Simulation summary

formula	symmetry	system	method	computed largest E_g near the Fermi energy [eV]	computed energy of the lowest unoccupied state relative to the highest occupied state [eV]
Al4GaBN6	P3	-	PBEsol	3.841	3.841
Cd2ZnTe3	Pm	I substituting for Te (site 5 of 6), 1 in 12	PBEsol	0.640	0.000